PET-MAD-S 1.6+D3(BJ) (machine-learned potential) run on ZrHf3SSe7 in #8 finished: lowest zone-center optical phonon frequency (negative if imaginary) = 43.97 cm⁻¹